First-principles data

At the optB88-vdW level, PtSSe (space group P$\bar{3}$m1) shows a theoretical band gap E$_g$ of 0.00 eV.